DFT results

Crystal, Symmetry, Case, Theory, Remark, E_surf [J m⁻²]
InGa2As2Sb, #44, "(100) surface plane, 8.4 Å film", PBEsol+D3, doubtful: it includes the strain energy of another functional's geometry, 0.7
ilmenite-type ZnSnO3, R-3, "(10-11) surface, 8.7 Å film", HSE, -, 1.7
Li3LaAs2, P-3m1, "(10-10) surface, 7.5 Å film", GGA-PBEsol, -, 1.2
Mg2La3In, #123, "(110) surface plane, 11.0 Å film", HSE, doubtful: it includes the strain energy of another functional's geometry, 0.8